BSb (F-43m), neutral Sb vacancy, 32-atom cell, B-rich by PBE → defect formation energy 5.94 eV
chalcopyrite lithium selenoindate(110) (I-42d), 8.4 Å film by PBEsol → electron affinity (EA) 4.17 eV
D019 Ti3Sn by PBE → density of states N(E) averaged over approximately E_F ± 0.2 eV 1.037 states/eV per atom
Ga2Al2PN3 (Fmm2), (110) surface, 9.5 Å film by HSE06@PBE → electron affinity (EA) 3.34 eV